DFT results

formula & space group & method & bulk modulus B$_{0}$ [GPa] \\
\hline
Hg$_{2}$Mg$_{3}$S$_{4}$Se & #160 & PET-OMat-S (machine-learned potential) & 51 \\
BaCaSn & #129 & DFT (PBEsol) & 29 \\
MgYInSiO6 & R3 & DFT-LDA & 180 \\
Hf4CO & P2/m & MACE-MPA-0 (machine-learned potential) & 168 \\
CuNi$_{2}$InSb & #156 & PET-OMat-S (machine-learned potential) & 111 \\
TaMoCo$_{2}$ & #47 & DFT (PBEsol) & 261 \\
Ga$_{4}$AlAs$_{2}$Sb$_{3}$ & #44 & PET-OMat-S (machine-learned potential) & 50 \\
In$_{3}$AlNSb$_{3}$ & #38 & DFT (PBEsol) & 53 \\
PtPdIn & #12 & DFT (PBEsol) & 179 \\
CaAg$_{2}$Zn$_{2}$ & #139 & hybrid DFT (HSE06) & 54 \\
LaScGe$_{2}$O$_{7}$ & #5 & DFT (PBEsol) & 118 \\
CaLaCdCu & F-43m & DFT (PBEsol) & 49 \\
CaBiS$_{2}$Br & #12 & PET-MAD-S 1.6+D3(BJ) (machine-learned potential) & 33 \\
KBa$_{2}$BiO & #123 & DFT (PBEsol) & 38 \\
Ti$_{6}$Mn$_{3}$TlSn$_{2}$ & #65 & PET-OMat-S (machine-learned potential) & 100 \\
Ru$_{3}$Mo$_{3}$Al$_{2}$ & #155 & DFT (PBEsol) & 245 \\